Calculated properties

NaCmBr₄ (P-1) by r2SCAN+rVV10 => electron density of states mass 24 m_e, effective density of conduction states at 300 K 2.9e+21 per cm³, distance to the next conduction band of its spin 0.04 eV, hole mass 3.8 m_e, hole density of states mass 4.2 m_e, effective density of valence states at 300 K 2.2e+20 per cm³
InTl₄K₃Br₈ (R-3m) by r2SCAN+rVV10 => electron density of states mass 0.93 m_e, effective density of conduction states at 300 K 2.2e+19 per cm³, distance to the next conduction band 0.00 eV, hole mass 0.37 m_e, hole density of states mass 0.35 m_e, effective density of valence states at 300 K 5.3e+18 per cm³
HfPuBa₂N₄ (P4mm) by r2SCAN => electron density of states mass 1.3 m_e, effective density of conduction states at 300 K 3.7e+19 per cm³, distance to the next conduction band of its spin 0.29 eV, distance to the conduction bottom of the other spin 0.62 eV, hole mass 4.8 m_e, hole density of states mass 4.6 m_e
PaInTl₂F₈ (I-4m2) by r2SCAN => electron density of states mass 31 m_e, effective density of conduction states at 300 K 4.4e+21 per cm³, distance to the next conduction band 0.00 eV, hole mass 5.4 m_e, hole density of states mass 6.5 m_e, effective density of valence states at 300 K 4.2e+20 per cm³
C₉H₁₃N₅O₆ (P-1) by r2SCAN+rVV10 => electron density of states mass 5.2 m_e, effective density of conduction states at 300 K 2.9e+20 per cm³, distance to the next conduction band 0.30 eV, hole mass 6.7 m_e, hole density of states mass 7.3 m_e, effective density of valence states at 300 K 5e+20 per cm³
TaOBrCl₂ (C2/m) by r2SCAN+rVV10 => electron density of states mass 3.2 m_e, effective density of conduction states at 300 K 1.5e+20 per cm³, distance to the next conduction band 0.00 eV, hole mass 6.9 m_e, hole density of states mass 10 m_e, effective density of valence states at 300 K 8.3e+20 per cm³
FeAs₃O₉ (Cc) by r2SCAN+U => electron density of states mass 17 m_e, effective density of conduction states at 300 K 1.8e+21 per cm³, distance to the next conduction band of its spin 0.01 eV, hole mass 4.3 m_e, hole density of states mass 5.3 m_e, effective density of valence states at 300 K 3e+20 per cm³
La2O2(SO4) (I-42m) by r2SCAN => electron density of states mass 2.6 m_e, effective density of conduction states at 300 K 1.1e+20 per cm³, distance to the next conduction band 0.06 eV, hole mass 2.8 m_e, hole density of states mass 12 m_e, effective density of valence states at 300 K 1.1e+21 per cm³
CaNb2F12 (C2) by r2SCAN+rVV10 => electron density of states mass 23 m_e, effective density of conduction states at 300 K 2.7e+21 per cm³, distance to the next conduction band 0.00 eV, hole mass 47 m_e, hole mass within layers 37 m_e, hole density of states mass 31 m_e
Fe₂TlS₃ (P2₁/m) by r2SCAN => electron density of states mass 8.2 m_e, effective density of conduction states at 300 K 5.9e+20 per cm³, distance to the next conduction band of its spin 0.00 eV, hole mass 2.4 m_e, hole density of states mass 2.3 m_e, effective density of valence states at 300 K 8.5e+19 per cm³
AgMgCo2F8 (Amm2) by r2SCAN+U => electron density of states mass 9.9 m_e, effective density of conduction states at 300 K 7.8e+20 per cm³, distance to the next conduction band of its spin 3.03 eV, hole mass 3.4 m_e, hole density of states mass 6.4 m_e, effective density of valence states at 300 K 4e+20 per cm³
C₁₅H₁₅ClN₂O₃ (P-1) by r2SCAN+rVV10 => electron density of states mass 4.8 m_e, effective density of conduction states at 300 K 2.6e+20 per cm³, distance to the next conduction band 0.08 eV, hole mass 5.3 m_e, hole density of states mass 5.4 m_e, effective density of valence states at 300 K 3.2e+20 per cm³
ScYSe₃ (R3c) by r2SCAN+rVV10 => electron density of states mass 5.0 m_e, effective density of conduction states at 300 K 2.8e+20 per cm³, distance to the next conduction band 0.00 eV, hole mass 0.58 m_e, hole density of states mass 0.57 m_e, effective density of valence states at 300 K 1.1e+19 per cm³
Bi₂Co₂TiHf (Pm) by r2SCAN => electron density of states mass 3.8 m_e, effective density of conduction states at 300 K 1.9e+20 per cm³, distance to the next conduction band 0.00 eV, hole mass 0.90 m_e, hole density of states mass 2.5 m_e, effective density of valence states at 300 K 1e+20 per cm³
VTiKF₆ (C2/c) by r2SCAN+U => electron density of states mass 45 m_e, effective density of conduction states at 300 K 7.5e+21 per cm³, distance to the next conduction band of its spin 0.00 eV, hole density of states mass 34 m_e, effective density of valence states at 300 K 5e+21 per cm³, distance to the next valence band of its spin 0.00 eV
NiMgF₅ (P2₁/c) by r2SCAN+U => electron density of states mass 8.6 m_e, effective density of conduction states at 300 K 6.3e+20 per cm³, distance to the next conduction band of its spin 0.13 eV, hole mass 9.7 m_e, hole density of states mass 14 m_e, effective density of valence states at 300 K 1.2e+21 per cm³
Pb₂RbCsSb₂ (P3m1) by r2SCAN+rVV10 => electron density of states mass 0.61 m_e, effective density of conduction states at 300 K 1.2e+19 per cm³, distance to the next conduction band 0.06 eV, hole mass 0.37 m_e, hole density of states mass 1.2 m_e, effective density of valence states at 300 K 3.2e+19 per cm³
CaAg2F12 (P-4m2) by r2SCAN+rVV10 => electron density of states mass 2.1 m_e, effective density of conduction states at 300 K 7.6e+19 per cm³, distance to the next conduction band 0.00 eV, hole mass 7.6 m_e, hole density of states mass 12 m_e, effective density of valence states at 300 K 1.1e+21 per cm³
Be₃GdAs₃ (R-3) by r2SCAN => electron density of states mass 1.7 m_e, effective density of conduction states at 300 K 5.7e+19 per cm³, distance to the next conduction band of its spin 0.27 eV, hole mass 0.35 m_e, hole density of states mass 0.63 m_e, effective density of valence states at 300 K 1.2e+19 per cm³
C4H10N14O3 (P-1) by r2SCAN+rVV10 => electron density of states mass 6.3 m_e, effective density of conduction states at 300 K 4e+20 per cm³, distance to the next conduction band 0.08 eV, hole mass 6.6 m_e, hole density of states mass 8.4 m_e, effective density of valence states at 300 K 6.1e+20 per cm³
Sr₃GeO₅ (P-43m) by r2SCAN => electron density of states mass 0.41 m_e, effective density of conduction states at 300 K 6.5e+18 per cm³, distance to the next conduction band 2.00 eV, hole mass 1.9 m_e, hole density of states mass 16 m_e, effective density of valence states at 300 K 1.7e+21 per cm³
PuSrTlBr₆ (P-31c) by r2SCAN+rVV10 => electron density of states mass 15 m_e, effective density of conduction states at 300 K 1.4e+21 per cm³, distance to the next conduction band of its spin 0.00 eV, distance to the conduction bottom of the other spin 1.65 eV, hole density of states mass 22 m_e, effective density of valence states at 300 K 2.6e+21 per cm³
C₂₈H₂₈Br₂N₄O₁₀Zn (P-1) by r2SCAN+rVV10 => electron density of states mass 8.1 m_e, effective density of conduction states at 300 K 5.8e+20 per cm³, distance to the next conduction band 0.05 eV, hole mass 6.3 m_e, hole density of states mass 6.9 m_e, effective density of valence states at 300 K 4.6e+20 per cm³
LiNa₂PSe₄ (I-4) by r2SCAN+rVV10 => electron density of states mass 0.72 m_e, effective density of conduction states at 300 K 1.5e+19 per cm³, distance to the next conduction band 2.02 eV, hole mass 1.1 m_e, hole density of states mass 1.8 m_e, effective density of valence states at 300 K 6.3e+19 per cm³
double perovskite IrSm₂LiO₆ by r2SCAN => electron density of states mass 4.1 m_e, effective density of conduction states at 300 K 2.1e+20 per cm³, distance to the next conduction band of its spin 0.00 eV, hole mass 9.7 m_e, hole density of states mass 9.7 m_e, effective density of valence states at 300 K 7.5e+20 per cm³
B₂Br₄Cl₂ (Pm) by r2SCAN+rVV10 => electron density of states mass 3.7 m_e, effective density of conduction states at 300 K 1.8e+20 per cm³, distance to the next conduction band 0.22 eV, hole mass 2.5 m_e, hole density of states mass 6.6 m_e, effective density of valence states at 300 K 4.3e+20 per cm³
Ag2Cu2NpS4 (C2/m) by r2SCAN => electron density of states mass 5.4 m_e, effective density of conduction states at 300 K 3.2e+20 per cm³, distance to the next conduction band of its spin 0.10 eV, hole mass 0.75 m_e, hole density of states mass 1.1 m_e, effective density of valence states at 300 K 3e+19 per cm³
Rb₂GeB₄O₉ (P2₁) by r2SCAN => electron density of states mass 0.59 m_e, effective density of conduction states at 300 K 1.1e+19 per cm³, distance to the next conduction band 0.61 eV, hole mass 40 m_e, hole density of states mass 21 m_e, effective density of valence states at 300 K 2.4e+21 per cm³
wurtzite-stannite MnCu₂SiSe₄ by r2SCAN => electron density of states mass 0.57 m_e, effective density of conduction states at 300 K 1.1e+19 per cm³, distance to the next conduction band of its spin 0.21 eV, hole mass 1.2 m_e, hole density of states mass 1.4 m_e, effective density of valence states at 300 K 4.3e+19 per cm³
SnCu₃Cs₂F₁₂ (R-3m) by r2SCAN => electron density of states mass 3.6 m_e, effective density of conduction states at 300 K 1.7e+20 per cm³, distance to the next conduction band of its spin 0.69 eV, distance to the conduction bottom of the other spin 0.48 eV, hole mass 6.3 m_e, hole density of states mass 4.0 m_e
Ag₂Y₂TeSe₃ (Cm) by r2SCAN+rVV10 => electron density of states mass 0.50 m_e, effective density of conduction states at 300 K 8.8e+18 per cm³, distance to the next conduction band 0.32 eV, hole mass 0.49 m_e, hole density of states mass 0.47 m_e, effective density of valence states at 300 K 8.1e+18 per cm³
Nd₂PrTl₃Se₆ (C2/m) by r2SCAN+rVV10 => electron density of states mass 2.4 m_e, effective density of conduction states at 300 K 9.1e+19 per cm³, distance to the next conduction band 0.28 eV, hole mass 0.29 m_e, hole density of states mass 0.29 m_e, effective density of valence states at 300 K 3.9e+18 per cm³